Computed values

## F6GaSnTl (P3, no. 143), Sb substituting for Sn, 1 in 6
HSE06 hybrid DFT results
remark: doubtful: it includes the strain energy of another functional's geometry
substitution energy: 3.39 eV

## Ag5Ca4Mg (P4/mmm, no. 123), In substituting for Mg, 1 in 4
DFT (PBEsol) results
substitution energy: 0.07 eV

## EuNiSi2 (Cmcm, no. 63), Hf substituting for Eu, 1 in 8
DFT (PBEsol) results
remark: not the ground state
substitution energy: 0.34 eV

## BLaMn2Si2 (P4/mmm, no. 123), Al substituting for Si, 1 in 8
MACE-MPA-0 (machine-learned potential) results
substitution energy: 0.44 eV